crystal & symmetry & case & experiment & theory & remark & result \\
\hline
tetragonal Al2YLaO6 & #121 & under uniaxial strain of -1.6% in the [100] direction & - & PET-OMat-S (machine-learned potential) & - & ΔE vs. the undeformed cell 2.448 meV atom⁻¹; uniaxial stress (tension positive) -4.659 GPa \\
monoclinic InSe & #12 & (010) in-plane biaxial strain of +0.75% & unstrained InSe (rhombohedral, R3m): smallest direct gap 1.35 eV & PBE+D3 & doubtful: it relaxed to a cell whose proportions differ from the given one's by over 8% & calculated direct gap Eg,dir 1.274 eV \\
trigonal ScAl2N3 & #156 & under uniaxial strain of +4.5% in the [1-100] direction & - & r2SCAN & - & wavenumber of the lowest-lying optical phonon at the Brillouin zone centre (negative if imaginary) 87.02 cm^-1; one-third of the trace of the high-frequency dielectric tensor 5.085; orientationally averaged refractive index in the long-wavelength limit 2.255 \\
cubic K3OCl & #221 & - & - & GLLB-SC & - & calculated direct gap Eg,dir 4.717 eV \\
trigonal ordered In0.5Sc0.5N & #156 & - & - & PBEsol & - & ρ_calc 5.386 g cm⁻³; avg. NN distance rNN 2.113 Å; cell length a 3.614 Å; length of lattice vector c 20.47 Å; average nearest-neighbor distance at the 4-coordinate Sc site 2.101 Å \\
Ge-IV & - & - & - & PBE & - & density of electronic states g(E) within roughly 0.2 eV on either side of the Fermi level 0.202 states/eV per atom \\
orthorhombic ordered Hf0.25Zr0.75O2 & #71 & - & - & r2SCAN & doubtful & conduction-band effective mass 0.85 mₑ \\
Sn3C6Si & R3m & - & - & PET-OMAD-S (machine-learned potential) & without LO-TO splitting & maximum zone-center phonon frequency (no LO-TO splitting) 1094 cm^-1 \\